Si dangling bond (backed by three N) near the interface of SiO2 on Si3N4 (model 2), 5.4 Å into the a-Si3N4 from interface 1 | r2SCAN (remark: one site in one model; a metastable level in HSE06; the defect moves or rebonds away from this site; the same calculation in HSE06 missed its lab check) | ε(0/-1) − E_VBM, a-Si3N4 0.68 eV